Calculated properties

Formula; Symmetry; Functional; Remark; Formation energy referenced to the C2/m phases of Cr3W2 and Nb3W2 [meV per atom]
NbCr2W2; Cm, monoclinic; hybrid DFT (HSE06); doubtful: it includes the strain energy of another functional's geometry; 0.986